First-principles data

r2SCAN+rVV10 run on HfO₂(001) (monoclinic, fluorinated, bridging F: 7.6 nm⁻²), F atom (bonded to Hf of the surface) of reacted hexafluorobutadiene (split into C4F5 (on Hf and O) and F (on Hf)), adsorbate coverage of 0.95 per nm² (remark: one of several forms of this termination; the surface is metastable, as it has a lower form; other products may be lower) finished: F–Hf bond length to the surface = 1.91 angstrom, height h above the top non-H atom of the adsorbate-free slab = 0.8 angstrom
PBEsol at r2SCAN's lattice run on hafnium silicate in I4₁/amd, #141, O-site F complexed with an O-site vacancy, charge state +3, C1 symmetry finished: defect bond length d_F-Hf (shortest) = 2.081 angstrom